Task: estimate the LAK ΔSCF on r2SCAN geometries result for a Zn atom (neighbours O at 1.92, 1.94 and 2.03 Å; H at 1.59 Å; nearest metal Zn at 2.82 Å; 1.59 Å from the defect) at interstitial H (charge -1; as H on metal; nearest metals Zn at 1.6 Å, In at 1.8 Å, Zn at 3.0 Å, Ga at 3.2 Å and In at 3.3 Å) in amorphous InGaZnO4 (cooled at 270 K/ps) (remark: not checked against measurements; a learned potential made the glass; usually not the lowest form at this charge; includes a lasting rearrangement of the glass; without the cell's charged background, about 0.2 eV higher per unit of positive charge).
Answer: ΔE_B(Zn 2p) with respect to the pristine-film Zn average -0.77 eV